1. monoclinic zirconia, point defect C_O, on the O site with 3 Zr neighbours at a mean 2.09 Å, net spin 1 μB at charge +1 and 0 μB at charge 0, in a metastable form at charge 0: DD-r2SCAN (remark: one charge is never the lowest (negative U); such barriers missed their lab check, and real ones can be far lower) classical activation energy for electron capture at charge +1, from the CC diagram 0.30 eV, Marcus electron-capture barrier, q = +1 0.23 eV
2. TaN(100) (cubic, clean, distorted), surface Ta atom (bonded to 5 N, and to I of the adsorbate; 0.5 Å below the adsorbate-free surface's top heavy atom; one of 4 alike) beside intact adsorbed HfI4, coverage 0.65 per nm²: RPBE ΔSCF on r2SCAN+rVV10 geometries (remark: its lab check passed, but had no case like this; the thin slab distorts; the surface is metastable, as it has a lower form; the slab is probably too thin, so it may be 0.4 eV off) ΔBE(Ta 4f7/2) vs. the substrate peak -0.22 eV
3. gas-phase ligand exchange CoCl2 + Al(N(CH3)2)3 → Co(N(CH3)2)Cl + Al(N(CH3)2)2Cl: transition-state theory with Eckart tunneling on ωB97M-V//ωB97X-D3(BJ) (remark: not checked against measurements; in ωB97M-V at 300 °C it's limited by collisions, so only an upper bound; part of the path wasn't followed, so the barrier may be higher; overstated, as the saddle lies below the reactants; the pair may be trapped as a complex) log10 k at 100 °C (high-pressure limit, k in cm³ molecule⁻¹ s⁻¹) -9.6, log10 k at 200 °C (high-pressure limit, k in cm³ molecule⁻¹ s⁻¹) -9.5, log10 k at 300 °C (high-pressure limit, k in cm³ molecule⁻¹ s⁻¹) -9.5, log10 k at 400 °C (high-pressure limit, k in cm³ molecule⁻¹ s⁻¹) -9.5
4. wurtzite aluminum nitride (P6_3mc), V_Al-Y_Al, charge -2, spin 1/2, about Cs symmetry, nucleus: Al with 5 N at 1.86 to 2.23 Å, 1.86 Å from the atom with the most spin: DFT-HSE06 ²⁷Al nuclear quadrupole coupling constant (NQCC) 8.88 MHz, EFG asymmetry (Vxx − Vyy)/Vzz 0.07, Voronoi atomic spin population ρ -0.009 electrons, s-orbital spin population in the atom's PAW sphere -0.004 electrons, PAW-sphere p spin population of the atom -0.007 electrons